{"formula": "gas-phase dissociation AlCl(NMe3) → AlCl + NMe3", "xc": "B2GP-PLYP-D3(BJ)//ωB97X-D3(BJ)", "remark": "not checked against measurements", "ΔE_diss(0 K) [eV]": 0.64}
{"formula": "interstitial B at the coincidence interface of tetragonal MoSi2(110) with β-Si3N4(0001)", "case": "one solute atom per 0.53 nm², matched at 3:1 surface cells, rotated by 29.9°, Si3N4 strained by 3.1% and 2.8%", "xc": "DFT-r2SCAN", "remark": "not checked against measurements; an idealized interface, with no sites tried inside the Si3N4; the fracture surfaces are metastable; may not be fully relaxed; includes a transfer of charge that parted faces wouldn't have", "fracture-surface segregation energy of an interstitial solute relative to bulk MoSi2, solute on the Si3N4 side (negative if bound) [eV]": -2.48}
{"formula": "clean Si(111)-2×2 with adatoms", "case": "reaction NH3(g) → NH2* + H* (dissociative adsorption; NH2 goes to the Si adatom and H to the Si rest atom) at an adatom and the nearest rest atom (bare Si and bare Si), 1.54 nm² cell", "xc": "r²SCAN+rVV10", "post-reaction bond distance R(N-Si) of the newly formed bond [Å]": 1.71, "post-reaction bond distance R(H-Si) of the newly formed bond [Å]": 1.49}
{"formula": "amorphous In-Ga-Zn-O (In:Ga:Zn = 2:1:2)", "case": "In atom (neighbours O at 2.08, 2.13, 2.13, 2.17, 2.34 and 2.50 Å; nearest metal Ga at 2.88 Å; 5.6 Å from the defect) at an O vacancy (charge +1; the missing O was bonded to 1 In, 1 Ga and 1 Zn; nearest metals In at 2.1 Å, Zn at 2.2 Å, Ga at 2.5 Å, Zn at 3.4 Å and Zn at 3.5 Å)", "xc": "HSE06 on r²SCAN geometries", "remark": "a learned potential made the glass; it may ionize in a larger cell; this form is never the stable one in HSE06", "l = 0 component of the spin population in the atom's PAW augmentation sphere [electrons]": 0.003, "p-electron spin moment of the atom within its PAW sphere [electrons]": 0.002, "local d spin magnetization in the PAW sphere [electrons]": 0.001}
{"formula": "NH3 adsorbed on Ni/Si-terminated NiSi(010) (axes b < a < c)", "xc": "optB88-vdW//rev-vdW-DF2", "remark": "the same calculation in rev-vdW-DF2 missed its lab check", "surface binding energy of the adsorbate, E_b (negative if bound) [eV]": -1.07}
{"formula": "α-cristobalite SiO2(101) with 4.9 single silanols per nm²", "case": "Al atom (in C3H9AlNO; bonded to O and N, and to 2 O of the surface) of the adsorbed product of the step O-AlMe(OiPr)* + NH3 → O-Al(NH2)(OiPr)* + CH4 (earlier: AlMe2(OiPr) monomer binds at O-H and loses Me as CH4), coverage 0.61 per nm²", "xc": "r²SCAN+rVV10", "remark": "the product may have lower forms", "d(Al–O) [Å]": 1.72, "d(Al–N) [Å]": 1.83, "minimum adsorbate–substrate bond length d(Al–O) [Å]": 1.72, "largest Al(adsorbate)–O(surface) bond distance [Å]": 1.94, "height along the surface normal, measured from the adsorbate-free slab's topmost heavy atom [Å]": 0.7}
{"formula": "an isolated pair of neutral Mn and Mo atoms", "case": "lowest electronic state found", "xc": "scalar-relativistic r²SCAN", "energy difference ΔE between the second-lowest and lowest electronic configurations found at a separation of 0.35 Å [eV]": 0.15, "energy difference ΔE between the second-lowest and lowest electronic configurations found at a separation of 0.5 Å [eV]": 0.15, "energy difference ΔE between the second-lowest and lowest electronic configurations found at a separation of 0.6 Å [eV]": 0.09, "energy difference ΔE between the second-lowest and lowest electronic configurations found at a separation of 0.7 Å [eV]": 0.42, "energy difference ΔE between the second-lowest and lowest electronic configurations found at a separation of 0.8 Å [eV]": 0.38, "energy difference ΔE between the second-lowest and lowest electronic configurations found at a separation of 0.9 Å [eV]": 0.40}
{"formula": "tetragonal rutile tin dioxide", "case": "nickel atom occupying a tin lattice site (Ni_Sn), in the growth that favours it most, with chemical potentials relative to the elements of -1.31 eV for Ni and -3.41 eV for Sn", "xc": "r²SCAN with HSE06 band edges", "remark": "not checked against measurements", "E_f(q = +2, E_F = E_VBM) [eV]": 1.77, "E_f(q = 0, E_F = E_VBM) [eV]": 2.17, "E_f(q = -1, E_F = E_VBM) [eV]": 4.18, "E_f(q = -2, E_F = E_VBM) [eV]": 6.75, "formation energy ΔE_f with the Fermi level at the center of the bandgap [eV]": 2.17}
{"formula": "single Rh adatom on bare wurtzite ZnO(10-10)", "xc": "rev-vdW-DF2", "remark": "the same calculation in r2SCAN+rVV10 missed its lab check on metal adatoms", "adsorption energy relative to the free atom (negative = bound) [eV]": -2.546}
{"formula": "amorphous In-Ga-Zn-O (In:Ga:Zn = 3:2:1)", "case": "O vacancy (charge +1; the missing O was bonded to 1 In and 2 Ga; nearest metals Ga at 1.8 Å, Ga at 2.1 Å, In at 2.6 Å, Ga at 3.3 Å and Zn at 3.6 Å)", "xc": "DFT-HSE06", "remark": "not checked against measurements; a learned potential made the glass; it may ionize in a larger cell", "relative energy E_rel (zero at the mean of the two neighboring charge states, positive for a never-stable form) [eV]": 1.00}
{"formula": "gas-phase reaction Al(dmap)I2 → Al(dmap)I + I", "case": "dmap: 1-dimethylamino-2-propoxide", "xc": "a collision-limit estimate on ωB97M-V//PBE0-D3(BJ) with Lindemann falloff", "remark": "not checked against measurements", "log10 of the upper-bound first-order rate constant (s⁻¹) at 300 °C under 100 Pa of N2": -16.4}
{"formula": "Zn on Mo's site in free-standing monolayer 2H-MoTe2", "xc": "DFT-HSE06", "remark": "such sites, shapes and spins missed their lab check", "net magnetic moment from spin at q = +1 [μB]": 5, "d_min(Zn–Te) in charge state +1 [Å]": 2.75, "Bader charge of Zn for the defect in charge state +1 [e]": 0.53, "d_min(Zn–Te) in charge state 0 [Å]": 2.73, "Bader charge of Zn for the defect in charge state 0 [e]": 0.60, "d_min(Zn–Te) in charge state -1 [Å]": 2.67}
{"formula": "an N dangling bond (backed by three Ga) near the interface of SiO2 on the polar faces of GaN", "case": "0.9 Å into the GaN from interface 2, the N face, (000-1), of GaN against SiO2, total charge 0, reaction: N• + H2 → N-H + H", "xc": "DFT-HSE06", "remark": "one path at one site in one model; not checked against measurements", "initial-state energy on the reaction path, measured from the bare neutral dangling bond and isolated H2 [eV]": 0.04, "final-state energy relative to the isolated neutral dangling bond and gas-phase H2 [eV]": -0.43, "asymptotic reaction energy (separated reactants to separated products) [eV]": -0.44}
{"formula": "hydroxylated monoclinic HfO2(-111) slab carrying 2.3 bridging and 2.3 terminal OH groups per square nanometer", "case": "loss peak (mostly the O-H stretch of OH bonded to Hf) in the infrared difference spectrum (after less before, reacting groups only, field normal to the surface, 20 cm-1 line width) of the step OH* + aniline → NHPh* + H2O, 1.3 nm² cell", "xc": "r²SCAN+rVV10", "remark": "such values missed their lab check in r2SCAN+rVV10; the product may have lower forms", "harmonic frequency ω [cm⁻¹]": 3809}
{"formula": "vacant O site near the boundary between non-crystalline HfO2 and non-crystalline InGaZnO4", "case": "4.1 Å into the amorphous InGaZnO4 from interface 2, at a site bonded to 1 Ga + 3 In", "xc": "TASK", "remark": "one site in one model; one charge is only metastable; the glass itself may hold the carrier; the defect moves or rebonds away from this site; a nearby site is lower; a lower state of another sort isn't counted; a lower structure may be missing; the same calculation in HSE06 missed its lab check", "(+2/+1) charge transition level above the VBM of amorphous InGaZnO4 [eV]": 2.99}
{"formula": "amorphous SiO2 with an amorphous Al2O3 overlayer", "case": "Al atom (bonded to 1 F at 1.74 Å, 3 O at 1.76 to 2.09 Å and 1 Si at 2.40 Å; bonded to the added F; 2.2 Å into the amorphous Al2O3 from the interface) at an O vacancy with added F (charge -1; 1.1 Å into the amorphous Al2O3 from the interface) in a stack", "xc": "PBEsol ΔSCF on HSE06 geometries", "remark": "atoms' shifts narrowly missed their lab check; one small model of the interface; atoms move off their sites; the frozen core made Al's shifts 12% off in test molecules", "ΔE_B(Al 2p) relative to the same atom in the defect-free system [eV]": -0.61, "Al 2p initial-state shift referenced to the same atom without the defect [eV]": -0.25, "screening part of the defect-induced Al 2p core-level shift (same atom, with vs. without the defect) [eV]": -0.36}
{"formula": "CuAl", "sg": "C2/m", "case": "copper-on-aluminum-site plus aluminum monovacancy pair, cell with β = 125°", "xc": "RPBE + transition-state theory with r²SCAN vibrations", "remark": "the same calculation in r2SCAN missed its lab check on diffusion in compounds; its lowest form is Cu vacancy plus 2 × Cu on Al's site; a lower path may exist", "base-10 logarithm of the b-axis defect diffusivity in cm²/s at 300 °C": -10.6}
{"formula": "TiSi2", "sg": "Fddd", "case": "Re on Ti's site, with a the shortest axis and c the longest", "xc": "DFT-PBEsol", "remark": "not checked against measurements", "formation energy relative to the most stable Re site in the extreme Ti-rich limit, where a native defect has zero formation energy [eV]": 0.00, "formation energy relative to the most stable Re site in the extreme Si-rich limit, where a native defect has zero formation energy [eV]": 0.00, "relative formation energy of Re (most stable site = 0) at chemical potentials midway between the two limits [eV]": 0.00}
{"formula": "clean TiN(100)", "case": "reaction MoCl5 → MoCl4* + Cl* at a full inhibitor layer of butyltrihydroxysilane (bound by Si(nBu)(OH)3 → SiC4H11O3* + ½ H2; 5.6 per nm²), 1.78 nm² cell, gas at 10 Pa", "xc": "transition-state theory on rev-vdW-DF2//r²SCAN+rVV10", "remark": "not checked against measurements; a surface atom is drawn up, over an unknown barrier; from a constrained structure, not a true saddle; its electronic state is in doubt; the adsorbed precursor is ionized, so this holds only at about one per cell; with estimated vibrations", "Arrhenius activation energy at 400 °C, relative to the adsorbed state [eV]": 5.61, "log10 of the first-order rate constant for reaction of the adsorbed species, in s⁻¹, at 400 °C": -31.2}
{"formula": "a-InGaZnO4 (cooling rate 3 K/ps)", "case": "O atom (bonded to 3 In; 3.92 Å from the defect) at an O vacancy holding one H (charge +1; as H on metal; the missing O was bonded to 1 In, 1 Ga and 2 Zn; nearest metals Ga at 1.9 Å, Zn at 2.1 Å, Zn at 2.5 Å, In at 2.6 Å and Ga at 3.5 Å)", "xc": "DFT-r2SCAN", "remark": "such values missed their lab check; a learned potential made the glass", "¹⁷O C_Q [MHz]": 3.44, "EFG tensor asymmetry": 0.76}
{"formula": "the gas-phase dissociation SiOI2⁺ → SiOI⁺ + I", "xc": "ωB97M-V//ωB97X-D3(BJ)", "remark": "not checked against measurements", "dissociation energy D_0 [eV]": 1.44}
{"formula": "the reaction AlH(CH3)2Cl* + NiCl* → Al(CH3)2Cl* + NiHCl* on Al/Ni-terminated NiAl(110)", "xc": "harmonic transition-state theory on rev-vdW-DF2", "remark": "this method missed its lab check on barriers; only an estimate, as no saddle converged", "log10 of the forward rate constant in site⁻¹ s⁻¹ at 200 °C and unit coverages": 11.9, "log10 of the forward rate constant in site⁻¹ s⁻¹ at 300 °C and unit coverages": 12.0, "log10 of the forward rate constant in site⁻¹ s⁻¹ at 400 °C and unit coverages": 12.0, "log10(k_rev/s⁻¹) at 300 °C, per site at unit coverages": 5.5}
{"formula": "gas-phase protolysis Ru(C2H5)Cp(CO)2 + N2H4 → Ru(NH2NH)Cp(CO)2 + C2H6", "xc": "transition-state theory with Eckart tunneling on PW6B95-D3(BJ)//ωB97X-D3(BJ)", "remark": "the same calculation in ωB97M-V missed its lab check on rates", "log₁₀[k_∞(100 °C)/(cm³ molec⁻¹ s⁻¹)]": -45.8, "log₁₀[k_∞(200 °C)/(cm³ molec⁻¹ s⁻¹)]": -39.4, "log₁₀[k_∞(300 °C)/(cm³ molec⁻¹ s⁻¹)]": -35.1, "log₁₀[k_∞(400 °C)/(cm³ molec⁻¹ s⁻¹)]": -32.1}
{"formula": "the gas-phase dissociation Ga(CF3) → Ga + CF3", "xc": "B2GP-PLYP-D3(BJ)//ωB97X-D3(BJ)", "remark": "not checked against measurements", "ΔE_diss(0 K) [eV]": 2.76}